Computed values

Q: What does r2SCAN+rVV10 give for the band of the rock of CH3 bonded to Si (mixed with the torsion of OH bonded to Si; the 2nd highest in wavenumber of 3 such; one mode per cell) at the reacting site after the step O-H* + SiMe3(OMe) → O-SiMe2(OMe)* + CH4 on SiO2 (amorphous, surface OH: 4.1 nm⁻²) (1.5 nm² per periodic cell) (remark: one small patch, and a learned potential made the glass; the product may have lower forms)?
A: The proportion of the band due to the named motion is 51 %.